DFT results

r2SCAN+rVV10 predicts that a T-phase (P4mm) PbZr0.5Ti0.5O3 (001) layer between two grounded Ag (001) contacts (16 cation planes thick, ending in (Zr,Ti)O2 below and PbO above, ordered alloy, fcc Ag strained to fit the film, single domain, polarized toward the top interface, planes counted from the interface that the polarization points away from) (remark: not checked against measurements) has an average atoms-in-molecules (AIM) charge per cation in cation layer 1 of 2.40 e, an average atoms-in-molecules (AIM) charge per cation in cation layer 2 of 1.41 e, an average atoms-in-molecules (AIM) charge per cation in cation layer 3 of 2.46 e, an average atoms-in-molecules (AIM) charge per cation in cation layer 4 of 1.40 e, an average atoms-in-molecules (AIM) charge per cation in cation layer 5 of 2.46 e and an average atoms-in-molecules (AIM) charge per cation in cation layer 6 of 1.40 e.
r2SCAN+rVV10 gives a shorted capacitor of tetragonal (P4mm) BaTiO3 (001) on SrO-ended SrRuO3(001) and under Pt(001) (17 cation planes thick, ending in TiO2, cubic perovskite SrRuO3 and fcc Pt strained to fit the film, abrupt single-domain model, polarized away from the top interface, reached by spontaneous reversal from the opposite polarity, planes counted from the interface that the polarization points away from) (remark: not checked against measurements) an average atoms-in-molecules (AIM) charge per cation in cation layer 1 of 2.18 e, an average atoms-in-molecules (AIM) charge per cation in cation layer 2 of 1.57 e, an average atoms-in-molecules (AIM) charge per cation in cation layer 3 of 2.29 e, an average atoms-in-molecules (AIM) charge per cation in cation layer 4 of 1.56 e, an average atoms-in-molecules (AIM) charge per cation in cation layer 5 of 2.29 e and an average atoms-in-molecules (AIM) charge per cation in cation layer 6 of 1.56 e.
r2SCAN+rVV10 predicts that a shorted capacitor of polar (Pca21) HfO2 (111) between Co(0001) electrodes (6 cation planes thick, hcp Co strained to fit the film, abrupt single-domain model, polarization counted from cubic fluorite, planes counted from the interface that the polarization points away from) (remark: not checked against measurements; an electrode reconstructed) has an average atoms-in-molecules (AIM) charge per cation in cation layer 1 of 2.57 e, an average atoms-in-molecules (AIM) charge per cation in cation layer 2 of 2.66 e, an average atoms-in-molecules (AIM) charge per cation in cation layer 3 of 2.66 e, an average atoms-in-molecules (AIM) charge per cation in cation layer 4 of 2.66 e, an average atoms-in-molecules (AIM) charge per cation in cation layer 5 of 2.66 e and an average atoms-in-molecules (AIM) charge per cation in cation layer 6 of 2.52 e.